1. TiPt5P in P4/mmm: DFT-r2SCAN cell length a 3.931 Å, unit-cell parameter c 6.884 Å
2. ordered Cd0.6Hg0.4Se in Imm2, Cl at the Se position (site 1 of 3), 4% Cl: DFT-r2SCAN cell length a 4.377 Å, length of lattice vector b 21.79 Å, unit-cell parameter c 6.170 Å, ⟨d⟩ from the doped site to its 4 NNs 2.946 Å, per-atom volume change ΔV/V_0 1.050 %
3. MgTiCu4In2 in P4/mmm, Hf substituting for Ti, 1 in 4: DFT-r2SCAN cell length a 4.441 Å, unit-cell parameter c 6.257 Å, ⟨d⟩ from the doped site to its 8 NNs 2.727 Å, per-atom volume change ΔV/V_0 1.079 %
4. CsNa2CuO2 in Fmmm: DFT-HSE06 cell length a 6.505 Å, length of lattice vector b 6.508 Å, volumetric mass density 4.224 g/cm3, average distance from each atom to its closest neighbor 2.251 Å, average distance from Cu to its 2 nearest neighbors 1.806 Å
5. WO3 in Pm-3m, Cu substituting for W, 6.25% Cu: DFT-r2SCAN cell length a 3.799 Å, ⟨d⟩ from the doped site to its 6 NNs 1.905 Å, per-atom volume change ΔV/V_0 0.176 %
6. CrIr3 in Pm-3m, Ag at the Cr position, 1 in 8: DFT-r2SCAN cell length a 3.817 Å, ⟨d⟩ from the doped site to its 12 NNs 2.754 Å, per-atom volume change ΔV/V_0 0.845 %
7. NbW2MoCo8 in P-4m2: DFT-r2SCAN cell length a 4.731 Å, unit-cell parameter c 6.702 Å
8. CrGaSe3 in Cc, Ni at the Cr position, 1 in 6: r²SCAN+rVV10 cell length a 3.776 Å, length of lattice vector b 19.05 Å, unit-cell parameter c 6.145 Å, ⟨d⟩ from the doped site to its 6 NNs 2.512 Å, per-atom volume change ΔV/V_0 -1.190 %
9. Ca3PdIn3Ge2 in P31m, Si at the Ge position, 1 in 6: DFT-r2SCAN cell length a 7.350 Å, unit-cell parameter c 4.408 Å, ⟨d⟩ from the doped site to its 9 NNs 3.013 Å, per-atom volume change ΔV/V_0 -0.310 %
10. Ti8C5 in R-3m, Cl substituting for C (site 2 of 3), 20% Cl: DFT-r2SCAN cell length a 6.294 Å, unit-cell parameter c 15.04 Å, ⟨d⟩ from the doped site to its 6 NNs 2.342 Å, per-atom volume change ΔV/V_0 7.094 %
11. InB4Sb5 in Cm: DFT-r2SCAN cell length a 6.724 Å, length of lattice vector b 19.64 Å, unit-cell parameter c 3.835 Å
12. RuRhAlSi in F-43m: DFT-r2SCAN cell length a 5.881 Å